TaSi2 [P6222], C40 structure, in shear on (11-20) along [0001], other stresses relaxed | r2SCAN | true shear stress at a shear strain of 22.8%: 11.1 GPa | true shear stress at a shear strain of 24.5%: 8.59 GPa
zinc-blende GaAs [F-43m], Ga on As's site next to S on As's site, charge 0, spin 1/2, about C1 symmetry, nucleus: Ga with 1 Ga at 2.43 Å and 3 As at 2.46 to 2.51 Å, 2.43 Å from the atom with the most spin | DD-PBE0 on HSE06 geometries (remark: sensitive to the k-mesh) | ∫(ρ↑ − ρ↓) dV over the atom's Voronoi cell: 0.062 electrons
step Rh(1,5-COD)(Cp)* ⟶ Rh(cyclo[CH2CH2CHCHCH2CHCHCH])(Cp)* + H* on the (100) surface of Rh, cod: 1,5-cyclooctadiene | rev-vdW-DF2 (remark: this method missed its lab check) | reaction barrier measured from the adsorbed reactant: 1.06 eV | ETS − E(gas-phase reactant): -0.91 eV
nickel monosilicide [No. 62], Br interstitial migration, Br on the Si site with that atom kicked out in the ground state, along the fastest diffusion direction, [010] | r2SCAN+rVV10 + harmonic transition-state theory on rescaled r2SCAN geometries and vibrations (remark: not checked against measurements; the small cell strains the interstitial, raising its energy; the small cell strains the saddle, raising its energy; one saddle of the network is mostly a move of host atoms, with an assumed prefactor; most of the impurity would be trapped at vacancies, so a measured diffusivity would be lower; reaching this path from the most stable site may cost more) | common logarithm of the diffusion constant in m² s⁻¹ at 100 °C: -34.0 | common logarithm of the diffusion constant in m² s⁻¹ at 400 °C: -22.0 | common logarithm of the diffusion constant in m² s⁻¹ at 800 °C: -16.4 | activation energy for diffusion from the Arrhenius slope at 400 °C: 1.99 eV | log₁₀ of the diffusivity prefactor in m²/s at 400 °C: -7.1
non-crystalline GeSe2, reaction Ge-Se + NH3 → Ge-NH2 + H-Se of one molecule with one Ge-Se bond, lowest identified by screening such bonds | PBE0-D3(BJ) on r2SCAN+rVV10 geometries (remark: barely checked against measurements; a learned potential made the glass; probably about 0.2 eV too low, to judge by coupled cluster on molecules; a higher saddle may lie on the way) | transition state energy ETS (referenced to the free gas and pristine glass): 0.29 eV
gas-phase reaction Nb(C(CH3)3)F4 + e⁻ → NbF4 + C(CH3)3⁻ | r2SCAN-D4//ωB97X-D3(BJ) (remark: not checked against measurements) | thermodynamic threshold energy at 0 K: 2.19 eV
SiO2/Si(001) interface with a nearby oxygen vacancy, 0.1 Å into the Si from interface 1, total charge 0, reaction: Si-Si + HF → Si-F + H-Si | r2SCAN+rVV10 (remark: one path at one site in one model; not checked against measurements) | activation barrier in the forward direction: 1.40 eV | backward barrier: 1.97 eV | total-energy change from initial to final state: -0.57 eV
layer of adsorbed AlF on aluminum-terminated Ni2Al3 (10-11), lateral cell area: 1.21 nm² | rev-vdW-DF2 | work function at an adsorbate density of 11.6 nm⁻²: 4.53 eV | work function at an adsorbate density of 12.4 nm⁻²: 4.67 eV
cobalt metal [No. 194], stretched along [10-10], otherwise unconstrained | PBEsol | smallest Christoffel matrix eigenvalue ρv² over all directions at 10% tensile strain: 4.8 GPa
V2AlC [P63/mmc], B trapped at a vacancy of V | RPBE on rescaled r2SCAN geometries (remark: not checked against measurements) | common logarithm of the vacancy content per matrix atom that puts half of the B in B–vacancy complexes at 100 °C: -25.0 | common logarithm of the vacancy content per matrix atom that puts half of the B in B–vacancy complexes at 400 °C: -13.8 | common logarithm of the vacancy content per matrix atom that puts half of the B in B–vacancy complexes at 800 °C: -8.6
amorphous CaMgSi2O6, reaction Ca-O + HF → Ca-F + H-O of one molecule with one Ca-O bond, at one 2.26 Å bond picked as typical, with the attacked Ca bonded to 6 O, and the leaving O to 1 Si and 3 Ca at angles of 90°, 117° and 127° to the bond | r2SCAN+rVV10 (remark: this method missed its lab check on reaction energies; a learned potential made the glass; other bonds change too; the search is unsure in glasses with a metal; the molecule falls apart with no barrier; the attacked bond doesn't fully break; includes a lasting rearrangement of the glass) | energy of the product minus that of the free molecule plus the empty glass: -0.13 eV
α-Al2O3 [R-3c], C on Al's site next to Mg on Al's site, charge +2, spin 1, about C1 symmetry, nucleus: Al with 6 O at 1.79 to 2.01 Å, 3.3 Å from the atom with the most spin | PBEsol on HSE06 geometries (remark: the isotropic part lacks core polarization) | a_iso(²⁷Al): -10.6 MHz | ²⁷Al dipolar hyperfine coupling b (A∥ = a_iso + 2b): 0.42 MHz
amorphous InGaO_x (In/Ga = 1/1), In atom (with a share of the trapped electrons; neighbours O at 2.12, 2.16, 2.19, 2.34 and 2.38 Å; nearest metal In at 2.77 Å; 2.69 Å from the defect) at interstitial H (charge -1; as a hydroxyl; nearest metals Ga at 2.5 Å, In at 2.5 Å, In at 2.7 Å, In at 2.7 Å and In at 2.8 Å) | r2SCAN (remark: such values missed their lab check, which had only other elements; a learned potential made the glass; it may ionize in a larger cell; metals trap two of the electrons, and in HSE06 such forms are almost never as stable as charge +1; includes a lasting rearrangement of the glass) | indium-115 quadrupolar coupling C_Q: -250 MHz | asymmetry ηQ of the quadrupole coupling tensor: 0.46
hydroxylated wurtzite-phase ZnO(10-10) carrying 3.0 terminal and 3.0 bridging OH with 3.0 co-adsorbed H2O per nm², Si atom (in Cl3Si; bonded to 3 Cl, and to O of the surface) of the adsorbed product of the step O-H* + SiCl4 → O-SiCl3* + HCl, θ = 0.75 nm⁻² | PBEsol ΔSCF on r2SCAN+rVV10 geometries (remark: not checked against measurements; the product may have lower forms) | Si 2p3/2 CLS relative to Si coordinated to 4 Cl in an isolated SiCl4 molecule: -2.42 eV
Pb2ZrTiO6 [R3m], Re on Ti's site | HSE06 (remark: this charge state isn't settled) | nearest-neighbour distance dNN of Re (neighbour: O), charge +3: 1.81 angstrom | off-center distance of the Re dopant, charge state +3: 0.12 angstrom | nearest-neighbour distance dNN of Re (neighbour: O), charge +2: 1.78 angstrom | off-center distance of the Re dopant, charge state +2: 0.11 angstrom | nearest-neighbour distance dNN of Re (neighbour: O), charge +1: 1.88 angstrom | off-center distance of the Re dopant, charge state +1: 0.10 angstrom
diamond cubic Si [Fd-3m], S on Si's site next to interstitial O, net spin 0 μB at charge +2 and 1 μB at charge +1 | HISS | generalised configuration coordinate offset ΔQ between the +2 and +1 charge states: 2.78 amu^½ Å | maximum ionic displacement between the +2 and +1 charge states: 0.30 angstrom
reaction AlH3(N(CH3)3)* → AlH3* + N(CH3)3* on Al-terminated RuAl(100) precovered with 13.0 F per nm², lateral cell area: 1.07 nm² | r2SCAN+rVV10//rev-vdW-DF2 (remark: the same calculation in rev-vdW-DF2 missed its lab check on clean surfaces' barriers; the layer rearranges into a higher form than its reference, and a lower one may exist; an adsorbed state may be short-lived; the surface itself rearranges; only an estimate, as no saddle converged) | reaction barrier measured from the adsorbed reactant: 1.43 eV
amorphous HfSiO4, reaction Si-O + H2S → Si-SH + H-O of one molecule with one Si-O bond, at one 1.61 Å bond picked for a low transition state and for a low product, with the attacked Si bonded to 4 O, and the leaving O to 1 Si and 1 Hf at an angle of 137° to the bond | r2SCAN on r2SCAN+rVV10 geometries (remark: barely checked against measurements; a learned potential made the glass; other bonds change too; probably about 0.2 eV too low, to judge by coupled cluster on molecules; the search is unsure in glasses with a metal; the highest of 2 saddles; the attacked bond doesn't fully break; a higher saddle may lie on the way) | transition state energy ETS (referenced to the free gas and pristine glass): 0.48 eV
short-circuited Fe(001)/KNbO3(001)/Fe(001) capacitor with a tetragonal P4mm film, 17 cation planes thick, ending in KO, bcc Fe strained to fit the film, abrupt single-domain model, at the interface that the polarization points toward | r2SCAN+rVV10 (remark: not checked against measurements) | areal density of O(film)–Fe(electrode) contacts: 6.3 per nm² | shortest O(film)–Fe(electrode) distance: 1.97 angstrom | average O(film)–Fe(electrode) bond length: 1.97 angstrom | areal density of K(film)–Fe(electrode) contacts: 31.7 per nm² | shortest K(film)–Fe(electrode) distance: 2.68 angstrom | average K(film)–Fe(electrode) bond length: 3.39 angstrom
non-crystalline As2Se3, reaction As-As + HCl → As-Cl + H-As of one molecule with one As-As bond, chosen typical bond 2.52 Å, attacked As 2×Se + 1×As, leaving As 2×Se + 1×As at 93°, 106° to the bond | r2SCAN on r2SCAN+rVV10 geometries (remark: not checked against measurements; a learned potential made the glass) | pre-reaction complex (PRC) formation energy from the free gas molecule and the empty glass host: 0.02 eV
amorphous HfO2 with 6.7 OH per nm², surface Hf atom (bonded to 6 O, and to I of the adsorbate; 3.1 Å below the adsorbate-free surface's top heavy atom) beside intact adsorbed SiI4, coverage 0.84 per nm² | HSE06 ΔSCF on r2SCAN+rVV10 geometries (remark: its lab check passed, but had no case like this; one small patch, and a learned potential made the glass; at best metastable, as a reacted form is lower; less sure for a transition metal in a compound) | XPS chemical shift of Hf 4f7/2 from the substrate component: 0.44 eV
amorphous oxide with a metal composition of In:Ga:Zn = 2:3:1, O atom (bonded to 2 Ga and 1 Zn; to 3 Ga and 1 Zn without the defect; 3.29 Å from the defect) at interstitial H (charge -1; as H on metal; nearest metals Zn at 1.6 Å, Ga at 1.7 Å, Ga at 3.2 Å, Ga at 3.5 Å and Zn at 3.6 Å) | HSE06 on r2SCAN geometries (remark: such values missed their lab check; a learned potential made the glass; usually not the lowest form at this charge; the sign means little, as η is near 1) | C_Q(¹⁷O): 3.88 MHz
Ni adatom on Ni/Si-terminated δ-Ni2Si(011), most stable termination, unreconstructed | RPBE (remark: not checked against measurements; may depend on the cell's size; may not be converged with the cell's size; this ideal face wouldn't be stable in equilibrium) | effective formation energy for the stoichiometric composition of the bulk at 300 °C, relative to that bulk: -0.94 eV
wurtzite Al0.67Sc0.33N(0001) capacitor with short-circuited Mo(110) electrodes, 8 cation planes thick, ordered alloy with zigzag chains of the rarer cation, bcc Mo strained to fit the film, single domain, with Si in place of all the outermost cations at its top interface, polarized away from the top interface | r2SCAN+rVV10 (remark: not checked against measurements; an interface reacted) | out-of-plane electric field E_film (negative if opposed to the polarization P): 3.0 MV/cm
beta-gallium sesquioxide [No. 12], Se_O defect, threefold O site, two Ga_oct neighbors, charge +2, off-center Se, free-carrier scattering neglected, 1e20 cm⁻³ defects | r2SCAN + T-matrix and Boltzmann transport (remark: this method missed its lab check on dopants that give free carriers; the defect's scattering is probably a little low; the longest shear waves are probably too slow) | average phonon-defect scattering rate at 1 THz due to force-constant changes only: 1.7 ns⁻¹
tantalum(III) nitride [No. 189], I interstitial migration, I on the N site with that atom kicked out in the ground state, along the fastest diffusion direction, [001] | PBEsol + harmonic transition-state theory on rescaled r2SCAN geometries and vibrations (remark: not checked against measurements; the small cell strains the interstitial, raising its energy; the small cell strains the saddle, raising its energy; one saddle of the network is mostly a move of host atoms, with an assumed prefactor; a lower path may have been missed; most of the impurity would be trapped at vacancies, so a measured diffusivity would be lower) | common logarithm of the diffusion constant in m² s⁻¹ at 100 °C: -57.2 | common logarithm of the diffusion constant in m² s⁻¹ at 400 °C: -34.9 | common logarithm of the diffusion constant in m² s⁻¹ at 800 °C: -24.5 | activation energy for diffusion from the Arrhenius slope at 400 °C: 3.72 eV | log₁₀ of the diffusivity prefactor in m²/s at 400 °C: -7.0
wurtzite AlN [P63mc], Os on Al's site, charge +2, spin 1/2, about Cs symmetry, nucleus: Al with 4 N at 1.85 to 1.97 Å, 3.15 Å from the atom with the most spin, mean of 2 alike | DD-PBE0 on HSE06 geometries (remark: the isotropic part lacks core polarization) | a_iso(²⁷Al): 13.0 MHz | ²⁷Al dipolar hyperfine coupling b (A∥ = a_iso + 2b): 2.21 MHz
α-cristobalite SiO2(101) slab bearing 4.9 single silanols (≡Si-OH) per square nanometer of surface, band of the Si-O stretch of O bonded to B and Si (mixed with the bend of OH bonded to Si; motion of the slab's own bonds; one mode per cell) at the reacting site after the step O-H* + BCl3 → O-BCl2* + HCl, A_cell = 1.6 nm² | PBEsol (remark: not checked against measurements; the product may have lower forms; rough, from few k-points) | integrated IR absorption intensity per cell, summed over both in-plane polarisations: 230 km/mol
outward P diffusion at the Si-terminated h-MoSi2(10-11) surface, 1.4 phosphorus atoms per square nanometer, reaching the best surface site from the best buried site no deeper than 2.15 Å | r2SCAN+rVV10 on rescaled rev-vdW-DF2 geometries (remark: not checked against measurements; a host atom moved far off its site; metastable, as a structure with a displaced host atom lies over 1 eV lower; the saddle leads to a state with a displaced host atom) | energy barrier for the entire pathway, neglecting zero-point vibrational energy: 0.77 eV
amorphous InGaO_x (In/Ga = 2/1), O atom (bonded to 2 In and 1 Ga at 1.87 to 2.10 Å) (the higher in coupling of 2 such), melt-quench model no. 6, without defects | r2SCAN (remark: such values missed their lab check; a learned potential made the glass) | C_Q(¹⁷O): 4.63 MHz | asymmetry ηQ of the quadrupole coupling tensor: 0.58
(110) face of bare tantalum, ordered monolayer of the phosphonic acid C6H7O3P (R-PO(OH)2 → RPO3H* + ½ H2, R = phenyl) | r2SCAN+rVV10 on rev-vdW-DF2 geometries (remark: not checked against measurements; a small difference, which magnifies errors; at one density or more, a proton has passed between the heads, so the equation gives their average form; at one density or more, a ring has leant over, and binds through its carbons) | incremental reaction energy per added molecule (4.35 → 5.21 nm⁻², negative if exothermic): 0.1 eV
near-interface O interstitial in the o-Hf0.5Zr0.5O2(100)/a-SiO2 stack, 1.6 Å into the orthorhombic Hf0.5Zr0.5O2 from interface 2, bonded to 2 Hf + 1 O + 1 Zr at charge +2, bonded to 1 Hf + 2 Zr at charge -2 | TASK (remark: one site in one model; its depth differs with its charge; the same calculation in HSE06 missed its lab check) | effective correlation energy U for defect charge q = +1: 0.92 eV